1. bixbyite In₂O₃ [#206], molybdenum–carbon defect pair (Mo_In–C_O), charge +1, on the In site with 6 O at 2.13 to 2.23 Å, atom: Mo with 1 C at 1.78 Å and 5 O at 1.95 to 2.43 Å, part of the defect: r2SCAN ΔSCF (remark: such values missed their lab check, which had only other elements) initial-state contribution to the Mo 3d core-level shift relative to substitutional Mo on the In site in charge state +3 -2.80 eV